a Si vacancy with added H near the interface of SiO2 on the polar faces of 4H-SiC, 3.2 Å into the 4H-SiC from interface 1, the Si face, (0001), of 4H-SiC against SiO2
functional: HISS
remark: one site in one model; the same calculation in HSE06 missed its lab check
Fermi level above the 4H-SiC VBM at which charge states -1 and -2 have equal formation energy: 2.51 eV
Fermi level above the 4H-SiC VBM at which charge states -2 and -3 have equal formation energy: 3.08 eV

near-interface O vacancy in Al2O3/4H-SiC(0001), a-Al2O3/4H-SiC(000-1) C-face, interface 2, 2.2 Å into the a-Al2O3, site bonded to 3 Al
functional: HSE06
remark: one site in one model; includes a wider rearrangement of the stack; not converged with the cell's size; a lower structure may be missing; this method missed its lab check
Fermi level above the 4H-SiC VBM at which charge states +2 and 0 have equal formation energy: 1.74 eV
+2/0 charge-transition level with respect to the 4H-SiC CBM, positive below it: 1.39 eV
+2/0 trap level above the valence band edge of amorphous Al2O3: 3.99 eV
thermodynamic transition level (+2/0), energy below the conduction band minimum of amorphous Al2O3: 1.45 eV